Calculated properties

| compound | symmetry | theory | result |
|---|---|---|---|
| YCrB4 | Pbam | r²SCAN | interband ε2 (0.5 eV) 29; interband ε2 (0.75 eV) 27; interband ε2 (1 eV) 20; interband ε2 (1.25 eV) 19; interband ε2 (1.5 eV) 20; interband ε2 (2 eV) 20 |
| La3Pd3In2Sn | Amm2 | r²SCAN | states at the Fermi level per eV per atom of its element (La 5d) 0.80; states at the Fermi level per eV per atom of its element (La 4f) 0.11; states at the Fermi level per eV per atom of its element (Pd 4d) 0.17; states at the Fermi level per eV per atom of its element (In 5s) 0.036; states at the Fermi level per eV per atom of its element (In 5p) 0.73; states at the Fermi level per eV per atom of its element (Sn 5s) 0.025 |
| CoNi8 | I4/mmm | r²SCAN | net moment 0.8 μB per atom |
| NaCuTiS3 | Pnma | r²SCAN | quadrupole coupling size (Cu) 8.62 MHz; highest NQR line (Cu) 4.44 MHz; field gradient Vzz (Ti) -2.43 ×10²¹ V/m²; field gradient's asymmetry (Ti) 0.37; quadrupole coupling size (Ti) 14.5 MHz; highest NQR line (Ti) 3.07 MHz |
| SrAgF4 | I4/mcm | r²SCAN | hole mass (in the ab plane) 36 m_e |
| cubic antiperovskite Mg3SbN | - | r²SCAN | electron density of states mass 0.49 m_e; effective density of conduction states at 300 K 8.7e+18 per cm³; distance to the next conduction band 1.57 eV; hole mass 0.38 m_e; hole density of states mass 1.0 m_e; effective density of valence states at 300 K 2.6e+19 per cm³ |
| BaLaAgSe2S | Cmcm | HSE06 | calculated band gap 2.3 eV |
| SrAg2As2 | I4/mmm | r²SCAN | volume 22 Å³ per atom |
| K5CdF8 | I-4 | HSE06 | calculated band gap 0.0 eV |
| CaLaTi2O6 | P2 | r2SCAN+U | electron density of states mass 2.5 m_e; effective density of conduction states at 300 K 9.7e+19 per cm³; distance to the next conduction band of its spin 0.00 eV; hole mass 2.3 m_e; hole density of states mass 4.3 m_e; effective density of valence states at 300 K 2.2e+20 per cm³ |
| K2Zn3RuF12 | R-3m | r²SCAN | effective density of valence states at 300 K 1.8e+21 per cm³; distance to the next valence band of its spin 0.47 eV; distance to the valence top of the other spin 0.55 eV |
| In6IBr5 | C2/m | r2SCAN+rVV10 | distance to the next valence band 0.74 eV |